Compound & Method & Remark & Energy change of the surface reaction, each species adsorbed on its own [eV] \\
\hline
reaction PhMe* → cyclo[C(CH2)CHCHCHCHCH]* + H* on Mo(110) & rev-vdW-DF2 & not checked against measurements & -0.77 \\